Computed values

formula; symmetry; system; functional; remark; result; experiment
CoRhAs2P2; Pc; -; TPSS; -; "directional harmonic mean hole mass ⟨1/m_h*⟩⁻¹ 0.599 m₀; median energy of optical transitions 2.737 eV"; -
SbNSe; P21/c; -; LDA; doubtful; directional harmonic mean hole mass ⟨1/m_h*⟩⁻¹ 0.261 m₀; -
WMo2SSe5; Cm; sheet, 2 layers; r²SCAN+D3(BJ); -; directional harmonic mean hole mass ⟨1/m_h*⟩⁻¹ 1.267 m₀; -
tetragonal ordered Hg0.5Mg0.25Zn0.25Se; I-4; -; LDA; doubtful: the gap is so narrow that the bands may be inverted; directional harmonic mean hole mass ⟨1/m_h*⟩⁻¹ 0.102 m₀; -
MgMn2O8; P-3m1; -; LDA+U; doubtful; directional harmonic mean hole mass ⟨1/m_h*⟩⁻¹ 2.515 m₀; -
orthorhombic ordered Mg0.25Cd0.75Te0.5Se0.5; Cmm2; -; HLE17; -; directional harmonic mean hole mass ⟨1/m_h*⟩⁻¹ 0.408 m₀; -
orthorhombic silver tin titanium sulfide (Ag2SnTiS4); Pmn21; -; LDA; doubtful; directional harmonic mean hole mass ⟨1/m_h*⟩⁻¹ 0.980 m₀; -
rhombohedral tin oxide (Sn2O3); R-3; freestanding sheet, 1 layer; LDA; -; directional harmonic mean hole mass ⟨1/m_h*⟩⁻¹ 1.191 m₀; -
Li4CuNCl2; Immm; -; LDA; -; "directional harmonic mean hole mass ⟨1/m_h*⟩⁻¹ 0.998 m₀; G_H 25.12 GPa; aggregate Young's modulus Y (VRH) 63.48 GPa; ν_VRH 0.264; isotropic aggregate V_P 5.597 km/s"; -
NaCrSe2; R3m; -; PBEsol+U; -; "directional harmonic mean hole mass ⟨1/m_h*⟩⁻¹ 0.682 m₀; maximum spin magnetic moment on a single atom 3.394 μB"; NaCrSe2 (R-3m): ordered moment = 2.36 μB (for Cr, powder neutron diffraction)
monoclinic Ba2SiO2S2; P21/m; -; PBEsol; -; "directional harmonic mean hole mass ⟨1/m_h*⟩⁻¹ 1.194 m₀; G_H 22.93 GPa; aggregate Young's modulus Y (VRH) 58.71 GPa; ν_VRH 0.281; isotropic aggregate V_P 4.114 km/s"; -
monoclinic CsRbPbCd2Se4; Cm; -; PBEsol; doubtful; directional harmonic mean hole mass ⟨1/m_h*⟩⁻¹ 1.065 m₀; -
Tl2MnSnBr6; R-3; -; r²SCAN; -; "directional harmonic mean hole mass ⟨1/m_h*⟩⁻¹ 0.504 m₀; maximum spin magnetic moment on a single atom 4.490 μB"; -
orthorhombic SrCO3; Ama2; -; HISS; doubtful; directional harmonic mean hole mass ⟨1/m_h*⟩⁻¹ 3.793 m₀; -
tetragonal Cs2SnCl4Br2; I4/mmm; -; r²SCAN+SOC; -; directional harmonic mean hole mass ⟨1/m_h*⟩⁻¹ 1.714 m₀; -
monoclinic InSbNb2O8; C2; -; PBEsol; -; directional harmonic mean hole mass ⟨1/m_h*⟩⁻¹ 1.181 m₀; -
orthorhombic scandium silver zirconium sulfide (ScAgZrS4); Imma; -; r²SCAN; -; directional harmonic mean hole mass ⟨1/m_h*⟩⁻¹ 0.412 m₀; -
monoclinic strontium lead hafnium oxide (SrPbHf2O6); Cm; -; PBEsol; -; "directional harmonic mean hole mass ⟨1/m_h*⟩⁻¹ 1.640 m₀; energy relative to the composition-weighted average of PbHfO3 and SrHfO3 in their Ima2 forms 3.861 meV atom⁻¹"; -
orthorhombic Cs2AgAuCl4F2; Fmmm; -; r²SCAN; doubtful: two programs disagree under PBEsol; directional harmonic mean hole mass ⟨1/m_h*⟩⁻¹ 0.561 m₀; -
monoclinic yttrium gallium aluminum nitride (Y3GaAl3N7); Cm; -; mBJ; doubtful; directional harmonic mean hole mass ⟨1/m_h*⟩⁻¹ 3.640 m₀; -
BiSeBr; P3m1; sheet, 2 layers; rVV10; -; directional harmonic mean hole mass ⟨1/m_h*⟩⁻¹ 1.254 m₀; -
monoclinic magnesium vanadium chloride (MgV2Cl6); C2/m; -; HSE12; "not the ground state; doubtful"; directional harmonic mean hole mass ⟨1/m_h*⟩⁻¹ 5.768 m₀; -
monoclinic K2PdCdHgCl8; Cm; -; r²SCAN; doubtful; directional harmonic mean hole mass ⟨1/m_h*⟩⁻¹ 4.335 m₀; -
trigonal RhTeBr; P3m1; -; LDA; doubtful; directional harmonic mean hole mass ⟨1/m_h*⟩⁻¹ 1.492 m₀; -